Computed values

| Crystal | System | Functional | Remark | Result |
|---|---|---|---|---|
| Hf(NMe2)4 adsorbed on bare NiO(100) | coverage 0.73 per nm², intact | r2SCAN+rVV10 | no Hubbard U | deformation energy of the substrate 0.70 eV; adsorbate contribution to the deformation energy 1.63 eV; interaction term of the adsorption energy, with adsorbate and surface in their deformed geometries -5.66 eV; nonlocal vdW term of the adsorption energy -1.22 eV |
| Ru(EtCp)2 adsorbed on bare β-Mo2N(001) | not dissociated, surface concentration 0.69E14 cm-2 | r2SCAN+rVV10 | partly dissociated, with a bond stretched by over 18%; the surface is metastable, as it has a lower form | deformation energy of the substrate 1.24 eV; adsorbate contribution to the deformation energy 8.88 eV; interaction term of the adsorption energy, with adsorbate and surface in their deformed geometries -13.01 eV |
| acetylacetone (enol) adsorbed on bare tetragonal SrTiO3(001), TiO2-ended | not dissociated, surface concentration 0.83E14 cm-2 | r2SCAN+rVV10 | the real surface's reconstruction is left out; at best metastable, as a reacted form is lower in r2SCAN+rVV10 | deformation energy of the substrate 1.68 eV; adsorbate contribution to the deformation energy 2.18 eV; interaction term of the adsorption energy, with adsorbate and surface in their deformed geometries -5.41 eV; nonlocal vdW term of the adsorption energy -0.53 eV |
| CH4 adsorbed on α-cristobalite SiO2(101) with 4.9 NH2 per nm² | not dissociated, surface concentration 0.61E14 cm-2 | r2SCAN+rVV10 | the surface is metastable, as it has a lower form | deformation energy of the substrate 0.00 eV; adsorbate contribution to the deformation energy 0.00 eV; interaction term of the adsorption energy, with adsorbate and surface in their deformed geometries -0.21 eV; nonlocal vdW term of the adsorption energy -0.12 eV; ΔZPE of adsorption 0.03 eV; highest harmonic wavenumber of the adsorbate 3157 cm-1 |
| acetylacetone (enol) adsorbed on AlN(10-10), with one F on each top Al and one H on each top N | not dissociated, surface concentration 1.08E14 cm-2 | r2SCAN+rVV10 | - | deformation energy of the substrate 0.07 eV; adsorbate contribution to the deformation energy 0.03 eV; interaction term of the adsorption energy, with adsorbate and surface in their deformed geometries -0.91 eV; nonlocal vdW term of the adsorption energy -0.35 eV |
| N2H4 adsorbed on single-layer WS2 without a substrate | not dissociated, surface concentration 0.72E14 cm-2 | r2SCAN+rVV10 | - | deformation energy of the substrate 0.00 eV; adsorbate contribution to the deformation energy 0.00 eV; interaction term of the adsorption energy, with adsorbate and surface in their deformed geometries -0.27 eV; nonlocal vdW term of the adsorption energy -0.15 eV; ΔZPE of adsorption 0.02 eV; highest harmonic wavenumber of the adsorbate 3544 cm-1 |
| adsorbed PH3 on the hydroxylated (001) surface of monoclinic ZrO2, with 7.5 bridging OH groups per nm² | not dissociated, surface concentration 0.93E14 cm-2 | r2SCAN+rVV10 | - | deformation energy of the substrate 0.20 eV; adsorbate contribution to the deformation energy 0.03 eV; interaction term of the adsorption energy, with adsorbate and surface in their deformed geometries -0.76 eV; nonlocal vdW term of the adsorption energy -0.22 eV; ΔZPE of adsorption 0.07 eV; highest harmonic wavenumber of the adsorbate 2447 cm-1 |
| B2H6 on hydroxylated β-Ga2O3(010) with 5.8 nm⁻² terminal and 5.8 nm⁻² bridging OH | not dissociated, surface concentration 0.73E14 cm-2 | r2SCAN+rVV10 | - | deformation energy of the substrate 0.03 eV; adsorbate contribution to the deformation energy 0.01 eV; interaction term of the adsorption energy, with adsorbate and surface in their deformed geometries -0.48 eV; nonlocal vdW term of the adsorption energy -0.23 eV |